Simulation summary

r²SCAN predicts that the nickel silver oxide Ni3AgO [Pm-3m, no. 221] has a 3d-projected electron count per Ni site in the occupied bands of 8.8, a mean energy of the filled nickel 3d states measured from the Fermi level of -1.57 eV, a 4d-projected electron count per Ag site in the occupied bands of 9.8, a mean energy of the filled silver 4d states measured from the Fermi level of -4.89 eV, a 2p-projected electron count per O site in the occupied bands of 5.0 and a mean energy of the filled oxygen 2p states measured from the Fermi level of -8.07 eV.
r²SCAN+rVV10 predicts that RbLiSbCl6 [P312] has a 4p-projected electron count per Rb site in the occupied bands of 6.0, a Rb 4p-band center vs. VBM (occupied states) of -9.89 eV, a 5s-projected electron count per Sb site in the occupied bands of 1.7, a Sb 5s-band center vs. VBM (occupied states) of -8.84 eV, a 5p-projected electron count per Sb site in the occupied bands of 2.0 and a 3p-projected electron count per Cl site in the occupied bands of 5.5.
r²SCAN predicts that LuNi2Al3 intermetallic [P6/mmm, no. 191] has a 3p-projected electron count per Al site in the occupied bands of 2.4 and a mean energy of the filled aluminum 3p states measured from the Fermi level of -3.65 eV.
r²SCAN+U gives CaNiPd3O8 [R-3m] a 3d-projected electron count per Ni site in the occupied bands of 8.2, a Ni 3d-band center vs. VBM (occupied states) of -2.28 eV, a 4d-projected electron count per Pd site in the occupied bands of 7.9, a Pd 4d-band center vs. VBM (occupied states) of -3.75 eV, a 2p-projected electron count per O site in the occupied bands of 4.9 and an O 2p-band center vs. VBM (occupied states) of -3.06 eV.
r²SCAN+rVV10 predicts that the copper platinum telluride CuPtTe4 [P2/m, no. 10] has a 5p-projected electron count per Te site in the occupied bands of 4.2 and a mean energy of the filled tellurium 5p states measured from the Fermi level of -3.55 eV.
r²SCAN+rVV10 predicts that Ba2SrBi2 intermetallic [P-3m1, no. 164] has a 5p-projected electron count per Ba site in the occupied bands of 6.0, a Ba 5p-band center vs. VBM (occupied states) of -13.91 eV, a 6s-projected electron count per Bi site in the occupied bands of 1.8, a Bi 6s-band center vs. VBM (occupied states) of -9.86 eV, a 6p-projected electron count per Bi site in the occupied bands of 4.9 and a Bi 6p-band center vs. VBM (occupied states) of -1.38 eV.
r²SCAN gives CuMgTi(PO4)3 [R3c, no. 161] a 3d-projected electron count per Cu site in the occupied bands of 8.8, a Cu 3d-band center vs. VBM (occupied states) of -3.59 eV, a 3d-projected electron count per Ti site in the occupied bands of 1.9, a Ti 3d-band center vs. VBM (occupied states) of -4.21 eV, a 3p-projected electron count per P site in the occupied bands of 1.0 and a P 3p-band center vs. VBM (occupied states) of -5.31 eV.
r²SCAN+rVV10 gives C13H13F3N2O2 [P-1] a 2p-projected electron count per C site in the occupied bands of 2.6, a C 2p-band center vs. VBM (occupied states) of -5.38 eV, a 1s-projected electron count per H site in the occupied bands of 0.7, a H 1s-band center vs. VBM (occupied states) of -5.79 eV, a 2p-projected electron count per O site in the occupied bands of 4.5 and an O 2p-band center vs. VBM (occupied states) of -4.09 eV.